{"compound": "amorphous In-Ga oxide (In:Ga = 2:1)", "system": "O atom (bonded to 2 In and 1 Ga; 3.46 Å from the defect) at an O vacancy holding two H (charge +2; as one H on metal and a hydroxyl; the missing O was bonded to 3 In and 1 Ga; nearest metals In at 2.1 Å, Ga at 2.1 Å, In at 2.4 Å, In at 2.6 Å and In at 3.3 Å)", "method": "r2SCAN", "remark": "such values missed their lab check; a learned potential made the glass", "C_Q (e²qQ/h) of ¹⁷O [MHz]": 4.40, "quadrupolar asymmetry parameter ηQ": 0.36}
{"compound": "amorphous multicomponent oxide with In, Ga and Zn cations in a mole ratio of 2:2:1", "system": "O atom (bonded to 1 In, 1 Ga and 1 Zn; 2.78 Å from the defect) at interstitial H (charge -1; as H on metal; nearest metals Ga at 1.6 Å, Ga at 2.4 Å, Zn at 2.5 Å, Zn at 3.0 Å and In at 3.5 Å)", "method": "LAK on r²SCAN geometries", "remark": "such values missed their lab check; a learned potential made the glass; usually not the lowest form at this charge; includes a lasting rearrangement of the glass", "C_Q (e²qQ/h) of ¹⁷O [MHz]": 3.64}
{"compound": "amorphous In-Ga-O with In:Ga = 3:1", "system": "O atom (bonded to 3 In and 1 Ga at 1.89 to 2.27 Å), pristine, quenched model 1", "method": "r2SCAN", "remark": "such values missed their lab check; a learned potential made the glass", "C_Q (e²qQ/h) of ¹⁷O [MHz]": 2.92, "quadrupolar asymmetry parameter ηQ": 0.71}
{"compound": "amorphous In-Ga-Zn oxide (In:Ga:Zn = 3:2:1)", "system": "O atom (bonded to 2 In and 1 Zn; 3.34 Å from the defect) at interstitial H (charge -1; as H on metal; nearest metals Zn at 1.8 Å, In at 1.9 Å, Ga at 2.9 Å, Zn at 3.1 Å and In at 3.1 Å)", "method": "HSE06 on r²SCAN geometries", "remark": "such values missed their lab check; a learned potential made the glass; usually not the lowest form at this charge", "C_Q (e²qQ/h) of ¹⁷O [MHz]": 5.36}
{"compound": "amorphous In-Ga-Zn oxide (In:Ga:Zn = 1:4:1)", "system": "O atom (bonded to 2 Ga and 1 Zn; 3.84 Å from the defect) at interstitial H (charge -1; as H on metal; nearest metals Zn at 1.6 Å, Ga at 1.8 Å, Ga at 2.7 Å, Ga at 3.4 Å and Ga at 3.4 Å)", "method": "r2SCAN", "remark": "such values missed their lab check; a learned potential made the glass; usually not the lowest form at this charge", "C_Q (e²qQ/h) of ¹⁷O [MHz]": 5.19, "quadrupolar asymmetry parameter ηQ": 0.18}
{"compound": "low-density amorphous structure of InGaZnO4 at 5.53 grams per cubic centimetre", "system": "O atom (bonded to 1 Ga and 2 Zn at 1.79 to 1.99 Å), pristine, quenched model 3", "method": "LAK on r²SCAN geometries", "remark": "such values missed their lab check; a learned potential made the glass", "C_Q (e²qQ/h) of ¹⁷O [MHz]": 4.42}
{"compound": "amorphous In-Ga-Zn oxide (In:Ga:Zn = 3:1:2)", "system": "O atom (bonded to 3 In and 1 Zn; 3.43 Å from the defect) at an O vacancy (charge 0; the missing O was bonded to 3 In and 1 Zn; nearest metals Zn at 1.5 Å, In at 2.0 Å, In at 2.4 Å, In at 2.7 Å and In at 3.4 Å)", "method": "HSE06 on r²SCAN geometries", "remark": "such values missed their lab check; a learned potential made the glass; includes a lasting rearrangement of the glass", "C_Q (e²qQ/h) of ¹⁷O [MHz]": -1.52}
{"compound": "amorphous multicomponent oxide with In, Ga and Zn cations in a mole ratio of 4:2:3", "system": "O atom (bonded to 2 In and 1 Zn; 2.97 Å from the defect) at an O vacancy (charge 0; the missing O was bonded to 1 In, 1 Ga and 1 Zn; nearest metals Ga at 1.5 Å, Zn at 1.6 Å, In at 2.1 Å, In at 3.2 Å and In at 3.4 Å)", "method": "HSE06 on r²SCAN geometries", "remark": "such values missed their lab check; a learned potential made the glass", "C_Q (e²qQ/h) of ¹⁷O [MHz]": 3.51}
{"compound": "amorphous multicomponent oxide with In, Ga and Zn cations in a mole ratio of 3:1:1", "system": "O atom (bonded to 2 In and 1 Zn; 3.55 Å from the defect) at an O vacancy (charge +2; the missing O was bonded to 2 In and 1 Zn; nearest metals In at 2.6 Å, In at 2.6 Å, Zn at 2.9 Å, Ga at 3.1 Å and In at 3.5 Å)", "method": "LAK on r²SCAN geometries", "remark": "such values missed their lab check; a learned potential made the glass; includes a lasting rearrangement of the glass", "C_Q (e²qQ/h) of ¹⁷O [MHz]": 4.71}
{"compound": "amorphous multicomponent oxide with In, Ga and Zn cations in a mole ratio of 4:1:1", "system": "O atom (bonded to 2 In and 1 Zn; 3.87 Å from the defect) at an O vacancy (charge 0; the missing O was bonded to 2 In, 1 Ga and 1 Zn; nearest metals Ga at 1.3 Å, In at 2.0 Å, In at 2.4 Å, Zn at 2.5 Å and In at 3.5 Å)", "method": "LAK on r²SCAN geometries", "remark": "such values missed their lab check; a learned potential made the glass; the sign means little, as η is near 1", "C_Q (e²qQ/h) of ¹⁷O [MHz]": 4.34}
{"compound": "amorphous multicomponent oxide with In, Ga and Zn cations in a mole ratio of 5:1:6", "system": "O atom (bonded to 1 In, 1 Ga and 1 Zn at 1.79 to 2.07 Å), pristine, quenched model 3", "method": "HSE06 on r²SCAN geometries", "remark": "such values missed their lab check; a learned potential made the glass", "C_Q (e²qQ/h) of ¹⁷O [MHz]": 5.97}
{"compound": "amorphous multicomponent oxide with In, Ga and Zn cations in a mole ratio of 5:1:3", "system": "O atom (bonded to 2 In and 2 Zn; 2.90 Å from the defect) at an O vacancy holding one H (charge -1; as H on metal; the missing O was bonded to 2 In, 1 Ga and 1 Zn; nearest metals In at 1.8 Å, In at 1.9 Å, In at 2.7 Å, In at 3.3 Å and Ga at 3.6 Å)", "method": "HSE06 on r²SCAN geometries", "remark": "such values missed their lab check; a learned potential made the glass; it may ionize in a larger cell; metals trap two of the electrons, and in HSE06 such forms are almost never as stable as charge +1", "C_Q (e²qQ/h) of ¹⁷O [MHz]": -1.87}
{"compound": "amorphous In-Zn oxide (In:Zn = 1:1)", "system": "O atom (bonded to 1 In and 3 Zn; 3.68 Å from the defect) at interstitial H (charge +1; as a hydroxyl; nearest metals In at 2.3 Å, Zn at 2.5 Å, In at 2.6 Å, In at 2.6 Å and In at 2.9 Å)", "method": "HSE06 on r²SCAN geometries", "remark": "such values missed their lab check; a learned potential made the glass", "C_Q (e²qQ/h) of ¹⁷O [MHz]": 1.61}
{"compound": "amorphous In-Ga-Zn oxide (In:Ga:Zn = 1:3:2)", "system": "O atom (bonded to 2 Ga and 1 Zn; 2.53 Å from the defect) at an O vacancy holding one H (charge -1; as H on metal; the missing O was bonded to 3 Ga; nearest metals Ga at 1.6 Å, Ga at 1.8 Å, Ga at 2.1 Å, Ga at 3.4 Å and Ga at 3.6 Å)", "method": "HSE06 on r²SCAN geometries", "remark": "such values missed their lab check; a learned potential made the glass; metals trap two of the electrons, and in HSE06 such forms are almost never as stable as charge +1", "C_Q (e²qQ/h) of ¹⁷O [MHz]": 6.39}
{"compound": "amorphous In-Ga-O with In:Ga = 1:2", "system": "O atom (bonded to 1 In and 2 Ga at 1.86 to 2.10 Å), pristine, quenched model 1", "method": "r²SCAN with semicore states", "remark": "such values missed their lab check; a learned potential made the glass", "C_Q (e²qQ/h) of ¹⁷O [MHz]": 6.28}
{"compound": "amorphous In-Ga-Zn oxide (In:Ga:Zn = 10:1:1)", "system": "O atom (bonded to 2 In, 1 Ga and 1 Zn; 3.67 Å from the defect) at interstitial H (charge +1; as a hydroxyl; nearest metals Zn at 2.2 Å, In at 2.6 Å, In at 2.7 Å, In at 2.8 Å and In at 2.9 Å)", "method": "LAK on r²SCAN geometries", "remark": "such values missed their lab check; a learned potential made the glass", "C_Q (e²qQ/h) of ¹⁷O [MHz]": -2.69}
{"compound": "amorphous multicomponent oxide with In, Ga and Zn cations in a mole ratio of 1:1:4", "system": "O atom (bonded to 3 In and 1 Zn; 3.82 Å from the defect) at interstitial H (charge +1; as a hydroxyl; nearest metals Zn at 2.5 Å, Zn at 2.5 Å, In at 2.6 Å, Zn at 2.7 Å and In at 2.7 Å)", "method": "r2SCAN", "remark": "such values missed their lab check; a learned potential made the glass; includes a lasting rearrangement of the glass", "C_Q (e²qQ/h) of ¹⁷O [MHz]": 2.52, "quadrupolar asymmetry parameter ηQ": 0.41}
{"compound": "amorphous In-Ga-O with In:Ga = 1:1", "system": "O atom (bonded to 1 In and 2 Ga; to 2 In and 2 Ga without the defect; 2.31 Å from the defect) at an O vacancy holding one H (charge +1; as H on metal; the missing O was bonded to 1 In and 2 Ga; nearest metals Ga at 1.8 Å, In at 2.0 Å, Ga at 2.7 Å, Ga at 3.0 Å and In at 3.2 Å)", "method": "HSE06 on r²SCAN geometries", "remark": "such values missed their lab check; a learned potential made the glass; the sign means little, as η is near 1", "C_Q (e²qQ/h) of ¹⁷O [MHz]": 3.93}
{"compound": "amorphous Ga-Zn-O with Ga:Zn = 5:1", "system": "O atom (bonded to 2 Ga and 1 Zn at 1.82 to 2.09 Å), pristine, quenched model 2", "method": "r²SCAN with semicore states", "remark": "such values missed their lab check; a learned potential made the glass", "C_Q (e²qQ/h) of ¹⁷O [MHz]": 5.86}
{"compound": "amorphous multicomponent oxide with In, Ga and Zn cations in a mole ratio of 1:1:2", "system": "O atom (bonded to 2 In and 2 Zn; 3.92 Å from the defect) at an O vacancy (charge +2; the missing O was bonded to 3 In and 1 Zn; nearest metals In at 2.1 Å, In at 2.2 Å, Zn at 2.4 Å, In at 2.8 Å and Zn at 3.5 Å)", "method": "r2SCAN", "remark": "such values missed their lab check; a learned potential made the glass; includes a lasting rearrangement of the glass; the sign means little, as η is near 1", "C_Q (e²qQ/h) of ¹⁷O [MHz]": -2.48, "quadrupolar asymmetry parameter ηQ": 0.93}
{"compound": "amorphous In-Ga-Zn oxide (In:Ga:Zn = 1:2:1)", "system": "O atom (bonded to 4 In; 2.93 Å from the defect) at an O vacancy holding one H (charge -1; as H on metal; the missing O was bonded to 1 In, 2 Ga and 1 Zn; nearest metals Ga at 1.8 Å, In at 2.0 Å, In at 2.2 Å, Zn at 2.5 Å and In at 3.2 Å)", "method": "HSE06 on r²SCAN geometries", "remark": "such values missed their lab check; a learned potential made the glass; the structure isn't a minimum in HSE06; metals trap two of the electrons, and in HSE06 such forms are almost never as stable as charge +1", "C_Q (e²qQ/h) of ¹⁷O [MHz]": 2.58}
{"compound": "amorphous In-Zn-O with In:Zn = 5:1", "system": "O atom (bonded to 3 In at 2.12 to 2.18 Å), pristine, quenched model 1", "method": "HSE06 on r²SCAN geometries", "remark": "such values missed their lab check; a learned potential made the glass", "C_Q (e²qQ/h) of ¹⁷O [MHz]": 6.17}
{"compound": "a-Ga2O3", "system": "O atom (bonded to 3 Ga; 3.18 Å from the defect) at an O vacancy (charge 0; the missing O was bonded to 3 Ga; nearest metals Ga at 1.7 Å, Ga at 1.9 Å, Ga at 3.1 Å, Ga at 3.2 Å and Ga at 3.7 Å)", "method": "r2SCAN", "remark": "such values missed their lab check; a learned potential made the glass; includes a lasting rearrangement of the glass", "C_Q (e²qQ/h) of ¹⁷O [MHz]": 5.33, "quadrupolar asymmetry parameter ηQ": 0.87}
{"compound": "amorphous multicomponent oxide with In, Ga and Zn cations in a mole ratio of 2:1:1", "system": "O atom (bonded to 1 In and 3 Zn; 3.08 Å from the defect) at interstitial H (charge -1; as H on metal; nearest metals Ga at 1.8 Å, In at 2.1 Å, Zn at 2.6 Å, Zn at 2.7 Å and In at 3.0 Å)", "method": "HSE06 on r²SCAN geometries", "remark": "such values missed their lab check; a learned potential made the glass; usually not the lowest form at this charge; the sign means little, as η is near 1", "C_Q (e²qQ/h) of ¹⁷O [MHz]": -3.57}